hexagonal titanium [P63/mmc], I3 (T2) stacking fault on (0001) by LDA on r2SCAN geometries (remark: not checked against measurements) -> planar fault energy 415 mJ/m²
clean Si(001)-(2×1) with a subsurface Ga atom under the reaction site, reaction SiH4(g) → SiH3* + H* (dissociative adsorption) at the two atoms of one dimer (bare Si and bare Si), 2.36 nm² cell by rev-vdW-DF2//r2SCAN+rVV10 (remark: not checked against measurements) -> adsorption energy before reaction, E(adsorbed) − E(separated) -0.35 eV, energy of the product relative to the separated reactants -1.99 eV